DFT results

| formula | symmetry | theory | Hg-site bond length averaged over the 4 nearest neighbours [Å] |
|---|---|---|---|
| monoclinic Zn3HgSSe2Te | Pm | DFT (PBE) | 2.686 |
| monoclinic Hg4TeSSe2 | Pm | DFT (PBEsol) | 2.678 |
| Hg4TeSeS2 | Cm | r2SCAN meta-GGA | 2.675 |